Calculated properties

Crystal  Case  Method  Remark  Co 2p3/2 core-level shift with respect to the substrate line [eV]
clean CoSi$_2$(111) surface with Si–Co–Si trilayer termination  surface Co atom (bonded to 7 Si, and to Cl and Mo of the adsorbate; 0.4 Å below the adsorbate-free surface's top heavy atom) beside reacted MoCl5 (split into Cl3Mo (on Co and Si), Cl (on Co and Si) and Cl (on Si)), coverage 0.91 per nm²  PBEsol ΔSCF on r²SCAN+rVV10 geometries  its lab check passed, but had no case like this; other products may be lower  -0.15
uncovered (0001) face of cobalt  surface Co atom (bonded to 9 Co, and to O of the adsorbate; 0.1 Å above the adsorbate-free surface's top heavy atom; one of 3 alike) beside adsorbed atomic O, coverage 1.19 per nm²  RPBE ΔSCF on r²SCAN+rVV10 geometries  about the mean of a spin-split line  0.02